Hg2SSe (R-3m) by MS2 -> DOS within ~0.2 eV of EF 0.466 states/eV per atom, mean Fermi velocity ⟨vF⟩ 4.788 10⁵ m/s
trigonal vanadium diselenide (P-3m1, no. 164), on the lattice of SnSe2 by LDA -> DOS within ~0.2 eV of EF 1.180 states/eV per atom, DOS spin polarization near EF 83.69 %, largest atomic spin magnetic moment 1.290 μ_B
trigonal AlCNbTi (P-3m1, no. 164), +3.6% uniaxial strain along [0001], other dimensions held by r2SCAN -> DOS within ~0.2 eV of EF 0.287 states/eV per atom, E_strain 16.16 meV atom⁻¹, uniaxial stress (+ tensile, − compressive) 9.921 GPa
trigonal C3GeSn4 (P3m1, no. 156), -3.6% biaxial strain in the (11-20) plane by LDA -> DOS within ~0.2 eV of EF 0.112 states/eV per atom, E_strain 31.06 meV atom⁻¹, average in-plane stress (σxx + σyy)/2 (tensile > 0) -7.892 GPa
trigonal CCrNNb (P3m1, no. 156), on the lattice of NbWCN by WC+SOC (remark: doubtful) -> DOS within ~0.2 eV of EF 0.238 states/eV per atom, mean Fermi velocity ⟨vF⟩ 2.234 10⁵ m/s
orthorhombic ordered Hf0.5Zr0.5NbSi2 (Pmmm, no. 47) by PBE -> DOS within ~0.2 eV of EF 0.495 states/eV per atom
cubic gold (Fm-3m, no. 225) by PBE -> DOS within ~0.2 eV of EF 0.293 states/eV per atom, mean Fermi velocity ⟨vF⟩ 13.28 10⁵ m/s, modulus of rigidity (Hill average) 19.41 GPa, Young's modulus (Voigt–Reuss–Hill average) 55.63 GPa, elastic modulus C11 153.5 GPa, elastic modulus C12 131.0 GPa; vs observed: shear modulus = 28 GPa (hard), Young's modulus = 74.5 GPa (fcc), C11 = 186 GPa (fcc, single crystal, 298 K), C12 = 157 GPa (single crystal, 298 K, adiabatic)
orthorhombic As3BiNi4 (Pmm2, no. 25), -0.5% uniaxial strain along [100] by PBE -> DOS within ~0.2 eV of EF 0.627 states/eV per atom, E_strain 0.100 meV atom⁻¹, uniaxial stress (+ tensile, − compressive) -0.427 GPa
rhombohedral C2TiV (R-3m, no. 166) by WC -> DOS within ~0.2 eV of EF 0.408 states/eV per atom
cubic Al3NNi (Pm-3m, no. 221) by LDA -> DOS within ~0.2 eV of EF 0.264 states/eV per atom
tetragonal BiCuO2 (P4mm, no. 99) by vdW-DF-cx -> DOS within ~0.2 eV of EF 0.180 states/eV per atom, mean Fermi velocity ⟨vF⟩ 5.384 10⁵ m/s
tetragonal CNTiV (P4/mmm, no. 123), +3.6% shear strain between [001] and [110] by LDA -> DOS within ~0.2 eV of EF 0.513 states/eV per atom, mean Fermi velocity ⟨vF⟩ 5.000 10⁵ m/s, E_strain 7.613 meV atom⁻¹, shear stress component 7.614 GPa
rhombohedral Ag2I3 (R-3c, no. 167), at 8 GPa by LDA -> DOS within ~0.2 eV of EF 0.801 states/eV per atom
cubic MgSr (Pm-3m, no. 221), on the lattice of SrHg by PBE -> DOS within ~0.2 eV of EF 0.808 states/eV per atom, mean Fermi velocity ⟨vF⟩ 4.782 10⁵ m/s, modulus of rigidity (Hill average) 14.86 GPa, Young's modulus (Voigt–Reuss–Hill average) 38.32 GPa, elastic modulus C11 38.86 GPa, elastic modulus C12 26.14 GPa
hexagonal GaGeLa (P-6m2, no. 187) by PBE (remark: doubtful) -> DOS within ~0.2 eV of EF 0.268 states/eV per atom
K2PtCl6-type Cl6Rb2W by PW91 -> DOS within ~0.2 eV of EF 1.180 states/eV per atom
Se2Te2TiV, isolated sheet, +2% biaxial strain in its plane by PBEsol -> DOS within ~0.2 eV of EF 0.547 states/eV per atom, DOS spin polarization near EF 55.04 %, largest atomic spin magnetic moment 1.246 μ_B, E_strain 5.572 meV atom⁻¹, avg. in-plane σ2D (tension > 0) 1.281 N/m
Mn6IrPd (P-6m2) by PW91 (remark: doubtful) -> DOS within ~0.2 eV of EF 0.757 states/eV per atom
Zr6FeTe2 (P-62m), -1.5% biaxial strain in the (0001) plane by vdW-DF-C09 -> DOS within ~0.2 eV of EF 0.949 states/eV per atom
LaTaTe (P4/nmm), at 8 GPa by r2SCAN -> DOS within ~0.2 eV of EF 1.393 states/eV per atom
TaNbN2 (Pmmn), at 5 GPa by optB88-vdW -> DOS within ~0.2 eV of EF 0.420 states/eV per atom
orthorhombic AgMo (Cmmm, no. 65) by revTPSS -> DOS within ~0.2 eV of EF 0.670 states/eV per atom, mean Fermi velocity ⟨vF⟩ 5.669 10⁵ m/s
MgLu2Al (Fm-3m) by PBEsol -> DOS within ~0.2 eV of EF 0.548 states/eV per atom, mean Fermi velocity ⟨vF⟩ 4.384 10⁵ m/s, modulus of rigidity (Hill average) 39.64 GPa, Young's modulus (Voigt–Reuss–Hill average) 98.25 GPa, elastic modulus C11 84.81 GPa, elastic modulus C12 51.78 GPa
orthorhombic CuKO3Sc (Imm2, no. 44) by PBEsol -> DOS within ~0.2 eV of EF 0.165 states/eV per atom